Computed values

compound & space group & system & theory & remark & result \\
\hline
WVNb2 & P4/mmm & - & vdW-DF3-opt1 & - & N(E) within ~0.2 eV of EF 1.201 states/eV per atom; mean magnitude of the group velocity on the Fermi surface 4.778 10⁵ m/s \\
LuPt2Ni & P4/mmm & - & r2SCAN+SOC & - & N(E) within ~0.2 eV of EF 0.570 states/eV per atom; maximum local spin moment 0.515 Bohr magnetons; maximum absolute site-resolved orbital moment m_orb 0.027 Bohr magnetons \\
Cu7Ni2 & P-31m & - & DFT (PBEsol) & - & N(E) within ~0.2 eV of EF 0.522 states/eV per atom; G_VRH 70.09 GPa; Young's modulus (Voigt–Reuss–Hill average) 186.5 GPa; elastic stiffness coefficient c11 306.1 GPa; elastic stiffness coefficient c12 136.6 GPa; elastic stiffness coefficient c13 110.7 GPa \\
Al2PdPtLa & P4/nmm & - & WC & - & N(E) within ~0.2 eV of EF 0.752 states/eV per atom \\
Pd2CuIn4 & C2/m & at 1 GPa & DFT (PBEsol) & - & N(E) within ~0.2 eV of EF 0.353 states/eV per atom \\
TiIr2Ga & I4/mmm & -3% uniaxial strain along [001] & DFT-LDA & - & N(E) within ~0.2 eV of EF 0.261 states/eV per atom; mean magnitude of the group velocity on the Fermi surface 6.576 10⁵ m/s \\
WSnSSe3 & Pm & - & DFT (PBEsol) & - & N(E) within ~0.2 eV of EF 0.247 states/eV per atom \\
ThSi2-type YSi2 & I41/amd & +3.6% biaxial strain in the (001) plane & HSE06 hybrid DFT & - & N(E) within ~0.2 eV of EF 0.402 states/eV per atom; direction-averaged in-plane stress σip (positive for tension) 1.880 GPa \\
Ge3S2Te4 & P3m1 & (0001) plane strained biaxially by +1%, remaining dimensions unchanged & rev-vdW-DF2 & - & N(E) within ~0.2 eV of EF 0.783 states/eV per atom; ΔE vs. the undeformed cell 1.904 meV atom⁻¹; direction-averaged in-plane stress σip (positive for tension) 1.115 GPa \\
ScCuO3 & R-3c & on the lattice of GdCuO3 & DFT (PBEsol) & - & N(E) within ~0.2 eV of EF 0.312 states/eV per atom \\
SnCuNi & I4mm & pressure: 8 GPa & DFT (PBEsol) & - & N(E) within ~0.2 eV of EF 0.372 states/eV per atom; mean magnitude of the group velocity on the Fermi surface 7.292 10⁵ m/s \\
Y3CoAl3Si2 & P-62m & +3% shear strain between [0001] and [1-100] & DFT (PBEsol) & - & N(E) within ~0.2 eV of EF 0.275 states/eV per atom; ΔE vs. the undeformed cell 5.508 meV atom⁻¹; τ 3.214 GPa \\
IrTa2O6 & P-3m1 & in the unit cell of Ru2IrO6 & DFT-LDA & - & N(E) within ~0.2 eV of EF 0.671 states/eV per atom \\
Ti2S & P6_3/mmc & - & r2SCAN meta-GGA & - & N(E) within ~0.2 eV of EF 0.691 states/eV per atom; G_VRH 72.11 GPa; Young's modulus (Voigt–Reuss–Hill average) 183.3 GPa; elastic stiffness coefficient c11 192.4 GPa; elastic stiffness coefficient c12 95.93 GPa; elastic stiffness coefficient c13 86.28 GPa \\
ordered LaAgAl0.5In0.5Ga2 & Pmm2 & - & WC & - & N(E) within ~0.2 eV of EF 0.287 states/eV per atom \\
SnRh2Ba & P6_3/mmc & (10-10) plane strained biaxially by -3%, remaining dimensions unchanged & HSE06 hybrid DFT & doubtful & N(E) within ~0.2 eV of EF 0.295 states/eV per atom \\
CuAu3Re & C2/c & -1% biaxial strain parallel to (100) & HSE06 hybrid DFT & - & N(E) within ~0.2 eV of EF 0.275 states/eV per atom; spin polarization near the Fermi level 20.92 %; maximum local spin moment 2.314 Bohr magnetons \\
MoSi2-type AlCr2 & - & ε = +2% along [100], all other strain components zero & r2SCAN meta-GGA & - & N(E) within ~0.2 eV of EF 0.792 states/eV per atom; mean magnitude of the group velocity on the Fermi surface 2.961 10⁵ m/s; uniaxial tensile stress (negative in compression) 6.998 GPa \\
WAs2 & Cmc2_1 & - & DFT-LDA & - & N(E) within ~0.2 eV of EF 0.216 states/eV per atom \\
Co5Y2P2 & P4/mmm & - & r2SCAN+rVV10 & doubtful & N(E) within ~0.2 eV of EF 0.384 states/eV per atom \\
Cd3Rh2 & P-3m1 & - & optPBE-vdW & - & N(E) within ~0.2 eV of EF 0.381 states/eV per atom \\
Co3Pd5 & P4/mmm & -3% biaxial strain in the (001) plane & r2SCAN meta-GGA & - & N(E) within ~0.2 eV of EF 0.695 states/eV per atom; spin polarization near the Fermi level -55.91 %; maximum local spin moment 2.201 Bohr magnetons; M_orb for the most magnetic atomic species 0.095 Bohr magnetons; direction-averaged in-plane stress σip (positive for tension) -9.320 GPa \\
MoCs2Br5I & I4mm & -2.25% biaxial strain parallel to (001) & r2SCAN meta-GGA & - & N(E) within ~0.2 eV of EF 0.601 states/eV per atom; spin polarization near the Fermi level 100 %; maximum local spin moment 1.786 Bohr magnetons \\
SnNiAu & P-62m & +1.6% biaxial strain parallel to (11-20) & r2SCAN meta-GGA & - & N(E) within ~0.2 eV of EF 0.547 states/eV per atom; direction-averaged in-plane stress σip (positive for tension) 0.531 GPa \\
palladosilicide (Pd2Si) & - & -2% biaxial strain parallel to (11-20) & DFT (PBEsol) & - & N(E) within ~0.2 eV of EF 0.200 states/eV per atom; ΔE vs. the undeformed cell 6.355 meV atom⁻¹; direction-averaged in-plane stress σip (positive for tension) -3.566 GPa \\
Ga2Sr3As4 & C2/m & uniaxial [010] strain of -0.5% & AM05 & - & N(E) within ~0.2 eV of EF 0.080 states/eV per atom \\
NbMnSe3 & P2_1/m & in the unit cell of MnVSe3 & rVV10 & - & N(E) within ~0.2 eV of EF 0.497 states/eV per atom; maximum local spin moment 3.025 Bohr magnetons \\
VPbZnMgO6 & R3 & - & PBEsol+SOC & - & N(E) within ~0.2 eV of EF 0.373 states/eV per atom \\
Ta2ZrC & Cmmm & - & SCAN & - & N(E) within ~0.2 eV of EF 0.558 states/eV per atom; mean magnitude of the group velocity on the Fermi surface 3.755 10⁵ m/s \\
Sn2GeCuSe4 & Pm & - & HSE06 hybrid DFT & - & N(E) within ~0.2 eV of EF 0.303 states/eV per atom \\
Cu4RhTi & F-43m & - & WC & - & N(E) within ~0.2 eV of EF 0.763 states/eV per atom \\
CoNbW6Ta2 & Amm2 & - & DFT-LDA & - & N(E) within ~0.2 eV of EF 0.670 states/eV per atom; spin polarization near the Fermi level 5.22 %; maximum local spin moment 1.229 Bohr magnetons \\